First-principles data

- SiOCH model surface of methylated a-SiO₂ (2.8 Si-CH₃/nm², 1.4 OH/nm²), reaction C-H* + RuO4 → C-(RuO4·H)* at a full inhibitor layer of butylphosphonic acid (bound by BuPO3H2 + OH* → PC4H10O3* + H2O; 0.7 per nm²), 1.45 nm² surface unit cell: rev-vdW-DF2//r2SCAN+rVV10 (remark: not checked against measurements; one patch of a glass that a learned potential made; the slab may have a lower form) TS energy relative to separated reactants 0.88 eV, ΔE‡ (from the adsorbed state) 1.20 eV, ΔE_TS, inhibited minus uninhibited surface, each at its best site 0.06 eV, final-state energy with products adsorbed, relative to reactants at infinite separation -0.67 eV